Computed values

In experiments on ZrO2 (monoclinic, P21/c), the cohesive energy is 7.63 eV per atom (atomization enthalpy at 298 K, thermochemical cycle). In experiments on ZrO2 (phase not stated), the density is 6.1 g/cm³ (structural zirconia ceramic). We ran r2SCAN on anatase-type zirconium dioxide and found that its D_calc is 4.75 g/cm³, its energy above the convex hull of competing phases is 48 meV atom⁻¹ and its cohesive energy per atom is 7.48 eV per atom.
We ran r2SCAN+U on SrMnWO₆ [#14] and found that its enthalpy of formation is -2.35 eV per atom.
When La2FeGe4 [Amm2] is calculated with r2SCAN, the largest atomic magnetic moment is 2.45 μB, the μ0M is 0.00 T, the abs(P(EF)) is 0.00 % and the ferromagnetic stabilization energy relative to the lowest competing magnetic order is -42 meV per magnetic atom.
We ran r2SCAN on Zr₂Be₂SiB [#189] and found that its mean atomic volume is 13.2 Å^3/atom.
We ran r2SCAN on SrCrSnAs₂ [#166] and found that its D_calc is 5.29 g/cm³, its energy above the convex hull of competing phases is 43 meV atom⁻¹, its cohesive energy per atom is 3.51 eV per atom and its N(EF) is 0.16 per eV per atom.
When the (110) face of RbRa₄B₃N₆ [#229] is calculated with r2SCAN (remark: may be polar), the γ_surf is 0.79 J/m².
We ran PBEsol on Mg₃NiPd₁₂B₂ [#160] and found that its largest atomic magnetic moment is 0.71 μB, its μ0M is 0.00 T, its abs(P(EF)) is 0.00 % and its ferromagnetic stabilization energy relative to the lowest competing magnetic order is -11 meV per magnetic atom.
As measured, ThC (Fm-3m) has a formation enthalpy of -29.6 kcal/mol (298.15 K, combustion calorimetry). We ran r2SCAN on thorium monocarbide [#194] and found that its enthalpy of formation is -0.34 eV per atom.
When Ag₂InSbO₆ [#10] is calculated with r2SCAN+rVV10, the D_calc is 7.06 g/cm³, the energy above the convex hull of competing phases is 60 meV atom⁻¹ and the cohesive energy per atom is 3.98 eV per atom.
We ran derived from DFT (r2SCAN) on LiLu(NO₃)₄ [#82] (start: r²SCAN) and found that its r²SCAN bandgap before the G₀W₀ correction is 4.21 eV.
When ZrFe2Cu [R-3m] is calculated with r2SCAN, the mean atomic volume is 14.2 Å^3/atom.
We ran r2SCAN on KTl₂ScF₆ [#225] and found that its calculated band gap is 5.11 eV.
We ran vdW-DF3-opt2 on AcBiOTeS [#129] and found that its enthalpy of formation is -1.77 eV per atom.
We ran r2SCAN+rVV10 on InRuO₃ [#62] and found that its mean atomic volume is 11.0 Å^3/atom.
In experiments on SiO2 (hexagonal quartz-like), the density is 2.65 g/cm³. In experiments on SiO2 (phase not stated), the cohesive energy is 1857 kJ/mol (atomisation enthalpy). When SiO2 [C2] is calculated with r2SCAN+rVV10, the D_calc is 1.96 g/cm³, the energy above the convex hull of competing phases is 34 meV atom⁻¹ and the cohesive energy per atom is 6.53 eV per atom.
When gallium niobate [#12] is calculated with r2SCAN, the compression modulus is 188 GPa.
We ran r2SCAN+U on ZrV₂O₆ [#8] and found that its enthalpy of formation is -2.86 eV per atom.
When GeW₂O₇ [#2] is calculated with r2SCAN+U+rVV10, the largest atomic magnetic moment is 0.68 μB, the μ0M is 0.00 T and the ferromagnetic stabilization energy relative to the lowest competing magnetic order is -152 meV per magnetic atom.
We ran r2SCAN+rVV10 on AlHTe [P21/c] and found that its mean atomic volume is 20.6 Å^3/atom.
We ran r2SCAN+DMFT at 600 K with a fixed double counting on Mn₂Fe₂AlB₄ [#71] (double counting: fixed, bands: r2scan, kelvin: 600) and found that its share of the density of states projected onto magnetic ions at the poorer gap edge in dynamical mean-field theory (0 if there is no gap or a wide band sets it) is 0.00 %.
We ran r2SCAN+rVV10 on ZnNi3S4 [R3m] and found that its D_calc is 5.18 g/cm³, its energy above the convex hull of competing phases is 162 meV atom⁻¹, its cohesive energy per atom is 4.05 eV per atom and its N(EF) is 0.49 per eV per atom.
We ran r2SCAN+U+rVV10 on Sn₂VO₆ [#62] (remark: the magnetic order is undecided) and found that its net magnetization is 0.11 μ_B/atom.
We ran r2SCAN on La₂PdSiO₆ [#19] and found that its mean atomic volume is 14.2 Å^3/atom.
When MgV₂S₃ [#194] is calculated with r2SCAN, the mean atomic volume is 16.5 Å^3/atom.
When Ni₂Mo₃O₈ [#186] is calculated with r2SCAN, the mean atomic volume is 10.8 Å^3/atom.
We ran r2SCAN on Zn₂Ta₂O₇ [#2] and found that its enthalpy of formation is -2.55 eV per atom.
When Li₂PdH₂ [#139] is calculated with r2SCAN, the D_calc is 4.15 g/cm³, the energy above the convex hull of competing phases is -26 meV atom⁻¹, the cohesive energy per atom is 2.85 eV per atom and the N(EF) is 0.07 per eV per atom.
When LuFe₄As₂ [#136] (double counting: fixed, bands: r2scan, kelvin: 600) is calculated with r2SCAN+DMFT at 600 K with a fixed double counting, the share of the density of states projected onto magnetic ions at the poorer gap edge in dynamical mean-field theory (0 if there is no gap or a wide band sets it) is 0.00 %.
We ran PBEsol on Zr₄VFe₆Al [#164] and found that its largest atomic magnetic moment is 1.39 μB, its μ0M is 0.00 T, its abs(P(EF)) is 0.00 % and its ferromagnetic stabilization energy relative to the lowest competing magnetic order is -8 meV per magnetic atom.
When CsFeSiO₄ [#33] is calculated with r2SCAN, the calculated band gap is 2.77 eV.
When GdSc₃O₆ [#73] is calculated with r2SCAN, the calculated band gap is 4.17 eV.
When the (213) surface of Cu3AsTe4 [I-42m] is calculated with r2SCAN+rVV10, the γ_surf is 0.48 J/m².